First-principles data

| crystal | case | method | remark | C_Q(⁷¹Ga) [MHz] |
|---|---|---|---|---|
| amorphous InGaZnO4 (cooled at 270 K/ps) | Ga atom (bonded to 4 O; 3.78 Å from the defect) at an O vacancy (charge 0; the missing O was bonded to 1 In, 1 Ga and 2 Zn; nearest metals Ga at 1.5 Å, In at 1.9 Å, Zn at 2.2 Å, Zn at 2.5 Å and In at 3.5 Å) | HSE06 on r2SCAN geometries | such values missed their lab check; a learned potential made the glass; the sign means little, as η is near 1 | -16.1 |